Compound  Space group  System  Functional  Remark  Calculated energy gap [eV]
Sr2ZrVS6  No. 164  under 4.5 GPa pressure  DFT-PBEsol  -  0.0
WRuO4  No. 65  -3% equibiaxial strain in (010)  DFT-PBE  -  0.0
Sn2ZrHfO6  Pmm2  on the lattice of Ge2ZrHfO6  HSE06@PBE  -  2.2
Pt5InAs  No. 123  -  LAK  -  0.0
Hf2ZrNbO8  No. 115  +0.5% equibiaxial strain in (110)  rev-vdW-DF2  -  0.0
H2MnO2  -  two-dimensional structure, isotropic in-plane strain of +1%  DFT-PBEsol  doubtful: the gap is so narrow that the bands may be crossed or inverted  0.1
TiTaWN3  No. 6  -  r²SCAN+rVV10  -  0.0
zirconium molybdate (ZrMo2O8)  -  two-dimensional structure, uniaxial strain of +3.2% in the sheet plane, transverse to the shortest primitive vector  HSEsol  -  4.7